Calculated properties

Crystal & Space group & Case & Theory & Remark & Result \\
\hline
amorphous phase of Y2Si2O7 & - & one triplet O2 molecule, most stable site in a single supercell, center 2.36 Å from the nearest unperturbed host atom, shortest guest–host distance d(O–Y) = 2.55 Å & r2SCAN on r2SCAN+rVV10 geometries & not checked against measurements; a learned potential made the glass; the search can miss sites where the gas takes an electron or reacts & incorporation energy relative to the isolated gas species (negative if bound) 0.45 eV \\
an extra La atom in amorphous MgSiO3 & - & charge 0, mean over cells' lowest sites & HSE06 on r2SCAN geometries & not checked against measurements; a learned potential made the glass; charge or spin leaves the guest in some cells; an electronic state is unsure; the glass settled further in some cells & incorporation energy relative to an isolated La atom -3.64 eV \\
extra Ir atom in amorphous SiOₓ with x = 1.5 & - & charge state +1, EF at midgap, averaged over the lowest-energy site of each cell & DFT-r2SCAN & not checked against measurements; the glass is a bond-switching model; the glass settled further in some cells & solution energy with respect to elemental bulk Ir 1.81 eV; incorporation energy relative to an isolated Ir atom -5.29 eV \\
titanium(IV) carbide & Fm-3m, cubic & iron on the carbon site (FeC), chemical potentials bounded by the elemental phases or spontaneous vacancy formation, competing compounds not considered & DFT-r2SCAN & not checked against measurements & heat of solution of bulk iron at the Ti-rich limit 4.28 eV; heat of solution of bulk iron at the C-rich limit 5.08 eV \\
molybdenum monophosphide & P-6m2, hexagonal & germanium on the phosphorus site (GeP) & optB86b-vdW on r2SCAN geometries & not checked against measurements & solution energy of Ge relative to bulk Ge and bulk P 1.24 eV \\
zirconium & P63/mmc, hexagonal & substitutional gold impurity (AuZr) & PBEsol on r2SCAN geometries & not checked against measurements & Au defect formation energy (reference: elemental bulk Au) -0.85 eV \\
titanium disilicide & Cmcm, orthorhombic & C bound to the Ti vacancy, C coordination: 3 Si + 2 Ti, vacancy E_f included, C ref.: CH4 with H2 evolved, Ti ref.: pure element & PBEsol on rescaled r2SCAN geometries & not checked against measurements & heat of solution without zero-point correction 6.09 eV; impurity solution energy after r2SCAN zero-point correction 5.57 eV \\
trinickel silicide & Pm-3m, cubic & cobalt interstitial (Co_i) & PBEsol on r2SCAN geometries & not checked against measurements & Co defect formation energy (reference: elemental bulk Co) 3.97 eV \\
Mo3Al & Pm-3n, cubic & palladium on the aluminum site (PdAl), chemical potentials bounded by the elemental phases or spontaneous vacancy formation, competing compounds not considered & RPBE on r2SCAN geometries & not checked against measurements & heat of solution of bulk palladium at the Mo-rich limit 0.38 eV; heat of solution of bulk palladium at the Al-rich limit 1.31 eV \\
moly disilicide & I4/mmm, tetragonal & rhodium interstitial (Rh_i) & optB86b-vdW on r2SCAN geometries & not checked against measurements; may not be converged with the cell's size & Rh defect formation energy (reference: elemental bulk Rh) 3.52 eV \\
TaN & P-6m2 & I trapped at a vacancy of Ta, I next to 6 N and 8 Ta, including the vacancy's formation, I taken from I2 gas, removed Ta referred to the pure element & RPBE on rescaled r2SCAN geometries & not checked against measurements & heat of solution without zero-point correction 8.66 eV; impurity solution energy after r2SCAN zero-point correction 8.68 eV \\
Ta4N3 & I4/mmm, tetragonal & silver on the tantalum site (AgTa), NaCl-type lattice with ordered vacancies, most favourable of the nonequivalent sites & optB86b-vdW on r2SCAN geometries & not checked against measurements & solution energy of Ag relative to bulk Ag and bulk Ta 2.91 eV \\
excess Li atom in non-crystalline MoN & - & starting positions at the largest voids, after relaxation, mean over sites & PBEsol on r2SCAN geometries & not checked against measurements; a learned potential made the glass; the glass settled further at some sites & solution energy with respect to elemental bulk Li -1.01 eV \\
amorphous phase of Ta3N5 & - & one Ar atom, most stable site in a single supercell, center 0.3 Å from the nearest unperturbed host atom, shortest guest–host distance d(Ar–Ta) = 2.81 Å & rev-vdW-DF2 on r2SCAN+rVV10 geometries & not checked against measurements; a learned potential made the glass; bonds of the glass change & incorporation energy relative to the isolated gas species (negative if bound) 1.59 eV \\
NbN & P-6m2 & interstitial Cr & RPBE on r2SCAN geometries & not checked against measurements & Cr defect formation energy (reference: elemental bulk Cr) 7.32 eV \\
ditantalum carbide & P-3m1, trigonal & boron interstitial (B_i), lowest-energy site, B coordinated by 6 Ta and 2 C, B from B2H6 with H2 as by-product & DFT-r2SCAN & not checked against measurements & heat of solution without zero-point correction 0.42 eV; zero-point-corrected energy of solution ΔE_sol 0.10 eV \\